Computed values

Formula	Symmetry	System	Method	Remark	Result
bare Pd(111) surface	-	surface Pd atom (bonded to 9 Pd, and to N of the adsorbate; 0.2 Å above the adsorbate-free surface's top heavy atom; one of 2 alike) beside intact adsorbed Hf(NMe2)4, surface coverage 0.95 nm⁻²	PBEsol ΔSCF on r²SCAN+rVV10 geometries	its lab check passed, but had no case like this	Pd 3d5/2 binding energy (referenced to the Fermi level, calibrated to one measured line) 335.68 eV; ΔEB(Pd 3d5/2) relative to the substrate line 0.59 eV
H diffusion along the coincidence interface of W(001) with TiN(001)	-	coincidence-site match of 8:9 surface cells, θ = 45°, TiN strain -0.2%, -0.2%	r2SCAN meta-GGA	this method missed its lab check; an idealized interface	segregation energy relative to the most stable site in bulk W (negative = favourable) -1.22 eV
the gas-phase reaction Rh(Me-amd)(CO)2 → Rh(Me-amd)(CO) + CO	-	Me-amd: N,N'-dimethylacetamidinate	a collision-limit estimate on ωB97M(2)//PBE0-D3(BJ) with Lindemann falloff	not checked against measurements	lg(k_upper / s⁻¹) at 300 °C, 100 Pa of N2 -1.8
monoclinic ZrO2	P21/c	F on O's site next to Si on Zr's site, charge +1, at a 3-fold site of O, C1 symmetry	PBEsol at r²SCAN's lattice	-	average distance between the defect Si atom and 3 neighboring O atoms 1.758 Å; average distance between the defect F atom and 2 neighboring Zr atoms 2.192 Å